According to PBEsol on rescaled r2SCAN geometries, N trapped at a vacancy of C in NbC in #225 (N in 6-fold Nb coordination) (remark: not checked against measurements) has a vacancy trapping energy of interstitial nitrogen neglecting zero-point energy (positive when trapping is favorable) of 4.76 eV and a N–vacancy binding energy (relative to interstitial N, positive for attraction, with r2SCAN ZPE correction) of 4.77 eV.

According to r2SCAN+rVV10 on rescaled r2SCAN geometries, N trapped at a vacancy of C in Ta2AlC in P63/mmc (N next to 6 Ta) (remark: not checked against measurements) has a vacancy trapping energy of interstitial nitrogen neglecting zero-point energy (positive when trapping is favorable) of 1.01 eV and a N–vacancy binding energy (relative to interstitial N, positive for attraction, with r2SCAN ZPE correction) of 1.02 eV.